Simulation summary

Within HSE06, YRhSi [Pnma, no. 62] (after r2SCAN structural relaxation, unit cell with b < a < c) is found to have a ballistic conductance per area (across the (111) plane) of 0.340 ×10¹⁵ S/m².